Within r2SCAN+rVV10, the band of the antisymmetric deformation of CH3 bonded to C (2 modes per cell) at the reacting site after the step O-H* + SiMe3(OEt) → O-SiMe2(OEt)* + CH4 on α-cristobalite SiO2(101) with 4.9 single silanols per nm² (1.6 nm² cell) (remark: such values missed their lab check in r2SCAN+rVV10; the product may have lower forms) is found to have an ω_harm (lowest mode of the band) of 1475 cm⁻¹ and a highest harmonic normal-mode frequency within the band of 1482 cm⁻¹.